r2SCAN predicts that AlO$_{12}$Ti$_{7}$ (space group P1, No. 1) has a volume per atom of 10.0 Å³/atom.
PET-OMat-S (machine-learned potential) predicts that Ti3TaCoAl5 (space group P4mm) has an incompressibility of 125 GPa.
PBEsol gives a neutral aluminum-site vacancy (12-fold site) in Al$_{2}$Co$_{2}$Mo$_{3}$Pt (space group Pm, No. 6) (32-atom simulation cell, with respect to the elemental phases) an E$_{form}$ of 2.83 eV.
LDA predicts that a sheet of VSe2 (space group Cmce) (2 layers) has a DOS within ~0.2 eV of E$_{F}$ of 0.485 states/eV per atom, a spin polarization near the Fermi level of -20.66 % and a maximum spin magnetic moment on a single atom of 0.861 Bohr magnetons.
HSE06 predicts that Zn25Cd2 (space group C2/m) (close pair) has a DOS within ~0.4 eV of E$_{F}$ of 0.176 states/eV per atom.
BEEF-vdW gives the (10-10) surface of LaCuIn (space group P-62m) (6.4 Å film) (remark: doubtful: it includes the strain energy of another functional's geometry) a surface energy σ of 1.06 J m-2.
HSE06 predicts that titanium at the vanadium position (site 2 of 3) in Ba$_{5}$O$_{14}$V$_{5}$ (space group P$\bar{3}$m1, No. 164) (site fraction 1/5) (remark: doubtful) has a net spin magnetization integrated over the cell of 3.896 Bohr magnetons and a maximum spin magnetic moment on a single atom of 2.266 Bohr magnetons.
SevenNet-l3i5 (machine-learned potential) gives silver at the gold position in AuCuMgY (space group F$\bar{4}$3m, No. 216) (site fraction 1/8) a substitution energy E$_{sub}$ of 1.05 eV.